According to ωB97X-D3(BJ), gaseous Cu(dmae)2⁻ (singlet, rearranged, anion of: bis(2-dimethylaminoethoxo)copper) has a q_Hirshfeld(Cu) of 0.26 e.